First-principles data

Task: estimate the r²SCAN+rVV10 result for the reaction O-SiH2(SiH3)* + NH3 → O-SiH2(NH2)* + SiH4 (co-reactant's ligand exchange; following O-H* + Si3H8 → O-SiH2(SiH3)* + SiH4; the grafted Si is bonded to one O of the surface) on (101) surface of α-cristobalite SiO2 with 4.9 Q³ silanols per nm² (simulation box cross-sectional area: 1.63 nm2).
Answer: post-reaction HOMO level of the slab relative to E_vac (any gaseous by-product removed) -6.45 eV, E_LUMO − E_vac of the slab after reaction, with any gaseous byproduct removed -1.46 eV and change in outward dipole moment per cell from the pre-reaction to the post-reaction surface (any gaseous product removed) 0.09 e Å

Task: estimate the DD-RSH-CAM result for substitutional Ge on the Zn site in cubic ordered Mg0.125Zn0.875Se in F-43m, cubic (chemically ordered alloy, 4b site, 4 Se neighbors, mean bond length 2.47 Å).
Answer: (+/2+) level relative to the valence band maximum 1.53 eV, (+/2+) level's depth below the conduction band minimum 1.67 eV, (0/+) level relative to the valence band maximum 1.78 eV and (0/+) level's depth below the conduction band minimum 1.42 eV